Calculations on solid Hf(C5Me5)(C7H15N2)(Me)2 (C7H15N2 has SMILES CCN=C[N-]C(C)(C)C) (hypothetical molecular crystal isostructural with the Zr analogue, space group P21/c, 4 f.u. per primitive cell, ordered approximation to a disordered crystal) with rev-vdW-DF2 yield a mean Hf-N bond length of 2.272 Å, a mean Hf-C bond length of 2.435 Å, a shortest intermolecular H-H contact of 2.10 Å, a shortest intermolecular C-H contact of 2.90 Å and a shortest intermolecular C-C contact of 3.53 Å.
With rev-vdW-DF2, we obtain for solid Hf(C14H18Si2)(NEt2)2 (C14H18Si2 has SMILES C[Si]1(C)c2ccc[c-]2[Si](C)(C)c2ccc[c-]21) (molecular crystal, sp. gr. P21/c, Z(primitive) = 4, assumed isotypic with the Zr analogue) a mean Hf-N bond length of 2.099 Å, a mean Hf-C bond length of 2.565 Å, a shortest intermolecular C-H contact of 2.66 Å, a shortest intermolecular H-H contact of 2.11 Å and a shortest intermolecular Si-H contact of 3.19 Å.
Calculations on solid Hf2(NMe2)8 (molecular crystal, space group C2/c, Z = 2 in the primitive cell) with rev-vdW-DF2 yield a mean Hf-N bond length of 2.157 Å, a mean bridged Hf-Hf distance of 3.512 Å, a shortest intermolecular C-H contact of 2.86 Å, a shortest intermolecular H-H contact of 2.35 Å and a shortest intermolecular C-C contact of 3.54 Å.
With rev-vdW-DF2, we obtain for solid Hf(C13H14Si)(NMe2)2 (C13H14Si has SMILES c1c[cH-]c([Si]2(c3cc[cH-]c3)CCC2)c1) (molecular crystal, space group P-1, 2 formula units per primitive cell, hypothetical packing copied from the Zr analogue) a mean Hf-N bond length of 2.077 Å, a mean Hf-C bond length of 2.554 Å, a shortest intermolecular C-H contact of 2.71 Å, a shortest intermolecular H-H contact of 2.20 Å and a shortest intermolecular C-C contact of 3.37 Å.